Computed values

Crystal; Symmetry; System; Functional; Remark; Result
low-density non-crystalline InGaZnO4 (mass density 5.53 g/cm³); -; "Ga atom (neighbours O at 1.84, 1.86, 1.90 and 1.92 Å; nearest metal In at 3.04 Å; 5.0 Å from the defect) at an O vacancy (charge +1; the missing O was bonded to 1 In, 1 Ga and 1 Zn; nearest metals In at 2.3 Å, Zn at 2.3 Å, Ga at 2.6 Å, Zn at 3.2 Å and Zn at 3.4 Å)"; HSE06 on r²SCAN geometries; "a learned potential made the glass; it may ionize in a larger cell"; "integrated s spin density within the atom's PAW sphere 0.004 electrons; p spin population ρ_p inside the atom's PAW sphere 0.002 electrons; d component of the site-projected spin magnetisation (PAW sphere) 0.000 electrons"
dehydrated amorphous SiO2 with strained, exposed Si sites and 1.4 free OH/nm²; -; "surface Si atom (bonded to 3 O, and to C of the adsorbate; 1.4 Å below the adsorbate-free surface's top heavy atom) beside reacted InMe3 (split into C2H6In (on O) and CH3 (on Si)), coverage 0.69 per nm²"; r²SCAN+rVV10; "one small patch, and a learned potential made the glass; the surface is metastable, as it has a lower form; other products may be lower"; "Si-O bond length (min) 1.62 Å; longest Si-O bond distance 1.64 Å; surface–adsorbate Si–C bond length 1.84 Å"
bare Ru(0001) surface; -; band of the antisymmetric N-H stretch of NH2 bonded to two Ru (one mode per cell) at the reacting site after the step NH3 → NH2* + H* (NH3 dissociates at a bond to H), 1.0 nm² cell; DFT-PBEsol; "such values missed their lab check in r2SCAN+rVV10; the product may have lower forms"; harmonic vibrational wavenumber ν̃ 3410 cm⁻¹
monoclinic HfO2; P21/c; Y on Hf's site, charge -1; DFT-PBEsol; -; "distance between Y and its 4th closest O neighbour 2.26 Å; bond-stretching force constant k between Y and its 4th closest O atom 3.3 eV/Å²; distance between Y and its 5th closest O neighbour 2.28 Å; bond-stretching force constant k between Y and its 5th closest O atom 3.1 eV/Å²; distance between Y and its 6th closest O neighbour 2.30 Å; bond-stretching force constant k between Y and its 6th closest O atom 2.1 eV/Å²"